Simulation summary

| Formula | Symmetry | System | Theory | Remark | Result |
|---|---|---|---|---|---|
| the aqueous cleavage of the Si-N bond of Si(OH)3-N(SiH3)2 (a cluster model of silicon nitride) by H3PO4 | - | 3 further explicit waters, etchant at 1 mol/L, associative path | LC-ωPBE-D3(BJ)/SMD//B3LYP-D4 | this method missed its lab check; ωB97M-V's Si-N barriers are far below those from measured etch rates | Gibbs free energy of activation ΔG‡ at 25 °C for the greatest climb from the reactants or any previously reached minimum 75.2 kJ mol⁻¹; log₁₀(k<sub>TST</sub>/s⁻¹) per bond (25 °C, [etchant] = 1 M) -0.4 |
| bixbyite In2O3 | Ia-3 | Zr on In's site next to interstitial O, charge +1, on the In site with 6 O at 2.13 to 2.23 Å | r²SCAN | such values missed their lab check, which had only other elements | initial-state In 3d core-level shift ΔE<sub>B</sub> with respect to the perfect crystal for the atom at 3.0 Å from the defect centre 0.52 eV; initial-state In 3d core-level shift ΔE<sub>B</sub> with respect to the perfect crystal for the atom at 3.2 Å from the defect centre 0.25 eV; initial-state In 3d core-level shift ΔE<sub>B</sub> with respect to the perfect crystal for the atom at 3.4 Å from the defect centre 0.39 eV; initial-state In 3d core-level shift ΔE<sub>B</sub> with respect to the perfect crystal for the atom at 3.6 Å from the defect centre 0.42 eV |